Simulation summary

1. Sc3Zr3Ru3CuPt2 in Imm2: r²SCAN formation energy from the elements -0.78 eV/atom